diffusion of Th along the Σ11 (113)[1-10] symmetric tilt GB in fcc Ir; RPBE (remark: the same calculation in r2SCAN missed its lab check); E_seg relative to the most stable bulk Ir site (negative = bound): -2.58 eV
migration of palladium in the plane of the coincidence interface between Ir(111) and the Ti-terminated (111) face of TiN, 16:13 coincidence cell, rotation angle 13.9°, TiN strained by 0.8% and 0.8%; RPBE (remark: the same calculation in r2SCAN missed its lab check; an idealized interface; metastable, as the host can rebuild around the defect); E_seg relative to the most stable bulk Ir site (negative = bound): -0.25 eV